{"formula": "triclinic AlSeCl₇", "sg": "#1", "xc": "HSE06+D3(BJ)", "calculated smallest direct gap [eV]": 4.164}